{"compound": "SnMg6O8", "space_group": "Fm-3m", "system": "(001) in-plane biaxial strain of +0.75%", "method": "PBEsol", "electron effective mass m* [m_e]": 0.33}
{"compound": "LuLiS2", "space_group": "R-3m", "method": "r²SCAN", "electron effective mass m* [m_e]": 0.44}
{"compound": "strontium hafnium selenide (SrHfSe3)", "space_group": "Cmcm", "method": "PBEsol", "electron effective mass m* [m_e]": 0.22}
{"compound": "Ba2SrHgO4", "space_group": "P2/m", "method": "LDA+U", "electron effective mass m* [m_e]": 0.34}
{"compound": "β-cristobalite silicon dioxide", "space_group": "I-42d", "system": "strained +4.5% in shear between [100] and [001]", "method": "SG4", "electron effective mass m* [m_e]": 0.56, "experiment": "SiO2 (amorphous): electron mass 0.5 m_e (film, tunnelling effective mass, thermally grown thin oxide, Fowler-Nordheim tunnelling)"}
{"compound": "lead metaantimonate (PbSb2O6)", "space_group": "P-31m", "system": "(0001) in-plane biaxial strain of -1.5%", "method": "LAK", "electron effective mass m* [m_e]": 0.41}
{"compound": "GaAlAg2Se4", "space_group": "I-4", "method": "PBEsol+D3", "electron effective mass m* [m_e]": 0.10}
{"compound": "strontium molybdate (SrMoO4)", "space_group": "I4/mcm", "method": "r²SCAN", "electron effective mass m* [m_e]": 1.18}
{"compound": "C4H5N3Te", "space_group": "P-1", "method": "HSE03+SOC", "remark": "doubtful", "electron effective mass m* [m_e]": 1.84}
{"compound": "cadmium hafnate (CdHfO3)", "space_group": "R-3", "system": "with the lattice vectors of CaHfO3", "method": "PBEsol", "electron effective mass m* [m_e]": 0.39}
{"compound": "C2H7N3O2", "space_group": "P-1", "method": "r2SCAN+D3(BJ)", "electron effective mass m* [m_e]": 3.22}
{"compound": "higher manganese silicide Mn4Si7", "system": "+0.8% [001] uniaxial strain", "method": "PBEsol", "remark": "doubtful", "electron effective mass m* [m_e]": 5.28}